Computed values

[PBE] rock-salt PbS: mean electron mass = 0.15 m_e; vs measured: electron mass = 0.1 m_e